DFT results

Q: What does r²SCAN give for HfTiSbAs (space group P-3m1)?
A: The ρ × λ (worst axis) is 50.0 ×10⁻¹⁶ Ω m².

Q: What does r²SCAN give for CaPt₂Al₃ (space group C2/m)?
A: The density of states at the Fermi level with spin-orbit coupling is 0.40 per eV per atom and the atomization energy per atom with SOC is 4.82 eV atom⁻¹.